DFT results

| Crystal | Symmetry | Functional | Remark | Result |
|---|---|---|---|---|
| Mg4MnBi2Te2 | P3m1 | r2SCAN+rVV10 | - | magnetisation with non-collinear order allowed 0.00 T; resultant moment per magnetic site with spin orientations relaxed 0.00 Bohr magnetons |
| TbTiVN4 | R3m | r2SCAN | 4f moments left out | magnetic moment 0.00 μ_B/atom |
| RhK3O2 | Pnma, #62 | r2SCAN | - | volume 22.3 Å³ per atom |
| PbPdNd2 | P2_1/m, #11 | r2SCAN | - | D_calc 8.83 g/cm^3; energy relative to competing phases 106 meV per atom; DOS at EF 0.90 per eV per atom |
| VTiLaO6 | P-1, #2 | r2SCAN+rVV10 | - | D_calc 4.85 g/cm^3; energy relative to competing phases 38 meV per atom; energy of cohesion 6.76 eV per atom |
| Ga3CuO6 | Pc, #7 | r2SCAN | - | largest atom-resolved magnetic moment 0.92 Bohr magnetons; μ_0M_s 0.00 T; energy gain of the FM state over the most stable alternative spin configuration -100 meV per magnetic atom |
| Cu2Te | Cmcm | r2SCAN+rVV10 | - | volume 19.4 Å³ per atom |
| WYO4 | P2_1/m, #11 | r2SCAN+U | - | shear elastic modulus 46 GPa; Young's modulus (Y) 123 GPa |
| In3FeCaO4 | R3m, #160 | r2SCAN | the magnetic order is undecided | largest atom-resolved magnetic moment 3.73 Bohr magnetons; μ_0M_s 0.21 T; energy gain of the FM state over the most stable alternative spin configuration 0.0 meV per magnetic atom |
| AuBa2As | Fm-3m, #225 | HSE06 | - | theoretical Eg 0.92 eV |
| Mn2Zr3O8 | P4332 | r2SCAN+U | - | D_calc 4.81 g/cm^3; energy relative to competing phases 61 meV per atom |
| Ta2ON2 | Pca2_1, #29 | r2SCAN | - | D_calc 11.86 g/cm^3; energy relative to competing phases 43 meV per atom; energy of cohesion 7.47 eV per atom |